Compound; Space group; System; Theory; Remark; A_iso(¹¹⁵In) [MHz]; Anisotropic ¹¹⁵In hyperfine interaction constant b (A∥ = a + 2b) [MHz]
c-In₂O₃; -; nearest-neighbor C_O–Vac_O pair, charge +1, spin 1/2, about C1 symmetry, nucleus: In with 5 O at 2.12 to 2.23 Å and 1 C at 2.45 Å, 2.45 Å from the atom with the most spin; DD-PBE0 on HSE06 geometries; "this charge is never the stable one; the isotropic part lacks core polarization"; 322; 36.6
InGaZnO4; P2/m; Mn on Ga's site, Ga and Zn ordered in rows, charge 0, spin 2, about Cs symmetry, nucleus: In with 6 O at 2.15 to 2.27 Å, 3.66 Å from the atom with the most spin; DD-PBE0 on HSE06 geometries; the isotropic part lacks core polarization; 7.72; 0.68